[r2SCAN meta-GGA] cubic perovskite potassium nickel trifluoride, point defect Au_Ni, 1 in 6: net spin magnetic moment per cell = 1 μ_B, maximum site-projected spin moment = 1.743 μ_B
[r2SCAN meta-GGA] PtNiGe2 (Pmn21): mean atomic volume = 15.0 Å³/atom
[rev-vdW-DF2] Ge2As2Te5 (#164), point defect B_Ge, 1 in 8: unit-cell edge length a = 4.133 angstrom, c lattice constant = 16.79 angstrom, average bond length at the dopant site (6 nearest neighbors) = 2.807 angstrom, volume change per atom = -0.102 %
[PBE+D3(BJ)] Ga3TlGe4Te4 (#8), isolated sheet, 1 layer: computed electronic band gap = 0.42 eV
[r2SCAN meta-GGA] ordered AlP0.5As0.5 (#160), (11-20) surface plane, 7.9 Å film: electron affinity (EA) = 4.29 eV
[DFT (PBEsol)] CuMg2 (#70), (010) surface plane, 8.9 Å film (remark: doubtful): mean density of states in a window of roughly ±0.2 eV centred on EF = 0.406 states/eV per atom
[MACE-MPA-0 (machine-learned potential)] Ti2PbSrO6 (#25), neutral point defect V_O (site 1 of 4), 30-atom cell, from the pure elements: formation energy E_f = 5.20 eV
[DFT (PBE)] CoAl (cobalt aluminide) (#166): mean density of states in a window of roughly ±0.2 eV centred on EF = 0.906 states/eV per atom, average electron speed at the Fermi level = 3.345 10⁵ m/s, electron spin polarization in an energy window around EF = -38.56 %, maximum site-projected spin moment = 0.710 μ_B
[r²SCAN+D3(BJ)-ATM] ordered MgSe0.5S0.5 (#123): frequency of the highest optical mode at Γ in the computed cell = 268.9 cm^-1, mixing enthalpy with respect to Fm-3m MgS and Fm-3m MgSe = 21.95 meV per atom
[DFT (PBEsol)] KNaI2 (R-3m), (11-20) surface, 7.1 Å film: surface energy = 0.20 J/m^2
[HSE06@PBE] cubic gallium(III) nitride: computed smallest valence-to-conduction band gap at the same k-point = 2.744 eV [observed: band gap 3.3 eV (zincblende, 0 K)]
[DFT (PBEsol)] AuPt3 (#15): unit-cell edge length a = 9.698 angstrom, length of lattice vector b = 5.589 angstrom, c lattice constant = 4.838 angstrom